Calculated properties

r2SCAN gives Ti3GaC2 MAX phase an electrical resistivity due to phonon scattering at room temperature in the direction of highest conductivity (r²SCAN plus any spin-orbit coupling correction) of 13.96 μΩ·cm.
r2SCAN predicts that the (103) surface of Mg2Pd3Au [P4/mmm] has an E_surf of 1.27 J m⁻².